[LAK on r²SCAN geometries] amorphous indium gallium oxide with an atomic In:Ga ratio of 1:2, Ga atom (bonded to 4 O; 3.88 Å from the defect) at interstitial H (charge -1; as a hydroxyl; nearest metals Ga at 2.4 Å, Ga at 2.6 Å, In at 2.7 Å, Ga at 2.9 Å and In at 2.9 Å) (remark: such values missed their lab check; a learned potential made the glass; metals trap two of the electrons, and in HSE06 such forms are almost never as stable as charge +1; includes a lasting rearrangement of the glass): quadrupole coupling C_Q of ⁷¹Ga = -16.4 MHz
[r²SCAN+rVV10//rev-vdW-DF2] formation of 2 CH* from C₂H₂* on the Si termination of HfSi(210) (cell axes ordered b < c < a) (remark: the same calculation in rev-vdW-DF2 missed its lab check): activation barrier from the adsorbed reactant = 1.32 eV, energy of the transition state relative to the gas-phase reactant = -1.25 eV